First-principles data

| Crystal | System | Theory | Remark | Shortest bond from adsorbate O to surface Hf [Å] | Shortest hydrogen bond (O-H···O, from the adsorbate's H to the acceptor) [Å] | Largest change in O-H bond length on adsorption [Å] | Largest change in C-O bond length on adsorption [Å] | Largest change in C-H bond length on adsorption [Å] |
|---|---|---|---|---|---|---|---|---|
| acetic acid adsorbed on hydroxylated monoclinic HfO2(-111), with 2.3 terminal OH and 2.3 bridging OH per nm² | coverage 0.76 per nm², intact | r²SCAN+rVV10 | at best metastable, as a reacted form is lower in r2SCAN+rVV10 | 2.18 | 1.37 | 0.119 | -0.076 | 0.007 |